crystal	symmetry	theory	result
ZrPtCu4	F-43m	DFT-r2SCAN	perceptual lightness L* 79; CIELAB a* (+ red, − green) -7; b* 2; C* 8
Rb2AgLuCl6	Fm-3m, cubic	r2SCAN+rVV10	Lu 4f-band center vs. VBM (occupied states) -3.54 eV; 3p-projected electron count per Cl site in the occupied bands 5.6; Cl 3p-band center vs. VBM (occupied states) -2.44 eV
K3SrAm2O6	C2/m	DFT-r2SCAN	first-neighbor distance r(Am–O) 2.28 Å; first-neighbor distance r(Sr–O) 2.52 Å; first-neighbor distance r(K–O) 2.71 Å
Ba4Pd3In	Pmm2, orthorhombic	DFT-r2SCAN	maximum ρλ over the transport axes 73.6 ×10⁻¹⁶ Ω m²
Gd(TeO3)F	P2_1/m, monoclinic	DFT-r2SCAN	Gd-site μ_spin magnitude (incl. SOC) 6.82 μ_B; total m_s (with SOC) 6.97 μB per formula unit
YRhIn5	P4/mmm, tetragonal	DFT-r2SCAN	K_0 79 GPa
FeNiIr6	P4/mmm, tetragonal	DFT-r2SCAN	average Bader charge of Fe 0.91 e; average Bader charge of Ni 0.44 e; average Bader charge of Ir -0.22 e
Ru2ZrSi	Fm-3m, cubic	DFT-r2SCAN	valence-band separation E_v1 − E_v2 0.00 eV
C11H15BO3	P-1	r2SCAN+rVV10	formation energy relative to the convex hull 150 meV atom⁻¹; cohesive energy per atom 4.85 eV/atom; ρ_calc 1.39 g/cm^3
FrTi2Br7	P2_1/m, monoclinic	DFT-HSE06	calculated band-gap energy 2.71 eV
MgZr3Mn2	P4/mmm	DFT-r2SCAN	density of states at the Fermi level 0.72 per eV per atom
YAsSe	P4/nmm, tetragonal	DFT-r2SCAN	main component V_zz of the EFG tensor at Y 2.54 ×10²¹ V/m²; η of the EFG at Y 0.00; main component V_zz of the EFG tensor at As -34.1 ×10²¹ V/m²; η of the EFG at As 0.00; As quadrupolar coupling magnitude 256 MHz; highest nuclear quadrupole resonance frequency of arsenic 128 MHz
Sr3GdSb3	Cc, monoclinic	r2SCAN+rVV10	average volume per atom 33.3 Å³/atom
Sr2CaAg3	P-3m1, trigonal	DFT-r2SCAN	average volume per atom 28.2 Å³/atom
Ca2ScPt4Al3	P-4m2	DFT-r2SCAN	Fermi-level DOS projected onto Ca 3d orbitals (per eV per Ca atom) 0.37; Fermi-level DOS projected onto Sc 3d orbitals (per eV per Sc atom) 0.70; Fermi-level DOS projected onto Pt 5d orbitals (per eV per Pt atom) 0.36; Fermi-level DOS projected onto Al 3p orbitals (per eV per Al atom) 0.51
D03 Fe3Ni	-	DFT-r2SCAN	Fermi-level DOS projected onto Fe 3d orbitals (per eV per Fe atom) 0.51; Fermi-level DOS projected onto Ni 3d orbitals (per eV per Ni atom) 0.78
Cs3CuMn2Cl9	C2/m, monoclinic	r2SCAN+U+rVV10	hole effective mass at 2° from [10−1] 0.78 m_e; hole effective mass at 18° from [101] 3.2 m_e; hole effective mass along the b axis 4.9 m_e
Sc3IrAl3Si2	P-62m	DFT-r2SCAN	wavelength of the reflectance dip 510 nm; reflectivity at the dip wavelength 44 %
Y8Ge5As	I-4	DFT-r2SCAN	main component V_zz of the EFG tensor at As 8.12 ×10²¹ V/m²; η of the EFG at As 0.00; As quadrupolar coupling magnitude 61.0 MHz; highest nuclear quadrupole resonance frequency of arsenic 30.5 MHz
Ba3Cu2O6	I4/mmm	DFT-r2SCAN	density of states at the Fermi level 0.17 per eV per atom
K3Li2HgF8	P-3m1, trigonal	DFT-r2SCAN	ΔE_f -2.49 eV/atom
Y3Pt4Ga2	C2/m	DFT-r2SCAN	maximum ρλ over the transport axes 25.8 ×10⁻¹⁶ Ω m²
Cs4BaPu3O12	R-3, rhombohedral	r2SCAN+U	mean Cs Bader volume 30.3 Å^3; mean Ba Bader volume 23.1 Å^3; mean Pu Bader volume 14.5 Å^3; mean O Bader volume 14.8 Å^3
ZrV2Ru3	P4/mmm	DFT-r2SCAN	perceptual lightness L* 84; CIELAB a* (+ red, − green) 0.00; b* -2; C* 2